DFT results

Ti8Si2CN3 (Cm) by DFT (r2SCAN) -> D_calc 4.784 g/cm³, average nearest-neighbor distance ⟨d_NN⟩ 2.147 Å, cell parameter a 10.19 Å, lattice constant b 3.144 Å, unit-cell edge length c 10.68 Å, β (conventional cell) 90.15 deg
Co3CuNi4 (P2/m) by DFT (PBEsol) -> D_calc 9.387 g/cm³, average nearest-neighbor distance ⟨d_NN⟩ 2.424 Å, cell parameter a 4.913 Å, lattice constant b 3.483 Å, unit-cell edge length c 5.457 Å, β (conventional cell) 115.8 deg
Hf2Zr4S3 (P-1) by DFT (r2SCAN) -> D_calc 7.557 g/cm³, average nearest-neighbor distance ⟨d_NN⟩ 2.580 Å, cell parameter a 6.054 Å, lattice constant b 6.054 Å, unit-cell edge length c 6.653 Å, mean Zr–neighbor distance (3 nearest neighbors) 2.591 Å
ZnIn2Se3S (Cm) by DFT (PBEsol) -> D_calc 5.188 g/cm³, average nearest-neighbor distance ⟨d_NN⟩ 2.436 Å, cell parameter a 8.106 Å, lattice constant b 7.996 Å, unit-cell edge length c 5.570 Å, β (conventional cell) 90.78 deg
ordered Co4Zn0.5Cd0.5Si3 (R3) by DFT (PBEsol) -> D_calc 7.499 g/cm³, average nearest-neighbor distance ⟨d_NN⟩ 2.295 Å, cell parameter a 6.258 Å, unit-cell edge length c 16.02 Å, mean Zn–neighbor distance (13 nearest neighbors) 2.570 Å, mean Cd–neighbor distance (13 nearest neighbors) 2.632 Å
Ta5Nb3N6 (C2/m) by DFT (PBEsol) -> D_calc 12.94 g/cm³, average nearest-neighbor distance ⟨d_NN⟩ 2.154 Å, β (conventional cell) 90.10 deg, mean Nb–neighbor distance (4 nearest neighbors) 2.165 Å, mean Ta–neighbor distance (4 nearest neighbors) 2.171 Å
ordered In0.25Al0.75Sb0.25As0.75 (P1) by hybrid DFT (HSE06) -> D_calc 4.374 g/cm³, average nearest-neighbor distance ⟨d_NN⟩ 2.505 Å, cell parameter a 7.230 Å, lattice constant b 8.349 Å, unit-cell edge length c 8.349 Å, mean Sb–neighbor distance (4 nearest neighbors) 2.650 Å
Zr3Fe2CoGa3 (P-6) by DFT (PBEsol) -> D_calc 7.988 g/cm³, average nearest-neighbor distance ⟨d_NN⟩ 2.558 Å, cell parameter a 6.966 Å, unit-cell edge length c 3.232 Å, mean Co–neighbor distance (6 nearest neighbors) 2.633 Å, mean Fe–neighbor distance (6 nearest neighbors) 2.545 Å
MnNiCd6 (P4/mmm) by DFT (PBEsol) -> D_calc 9.208 g/cm³, average nearest-neighbor distance ⟨d_NN⟩ 2.901 Å, cell parameter a 5.863 Å, unit-cell edge length c 4.134 Å, mean Cd–neighbor distance (12 nearest neighbors) 2.929 Å
CrZn4Ir4 (Cm) by DFT (r2SCAN) -> D_calc 14.41 g/cm³, average nearest-neighbor distance ⟨d_NN⟩ 2.611 Å, cell parameter a 11.53 Å, lattice constant b 3.733 Å, unit-cell edge length c 8.026 Å, β (conventional cell) 133.8 deg
Cs4Bi2O5 (Cm) by hybrid DFT (HSE06) -> D_calc 5.348 g/cm³, average nearest-neighbor distance ⟨d_NN⟩ 2.382 Å, cell parameter a 10.92 Å, lattice constant b 7.079 Å, unit-cell edge length c 8.356 Å, β (conventional cell) 98.33 deg
ordered Al0.25Ga0.75Te0.125S0.625Se0.25 (Cm) by rev-vdW-DF2 -> D_calc 4.000 g/cm³, average nearest-neighbor distance ⟨d_NN⟩ 2.404 Å, cell parameter a 32.70 Å, lattice constant b 3.713 Å, unit-cell edge length c 6.401 Å, β (conventional cell) 101.2 deg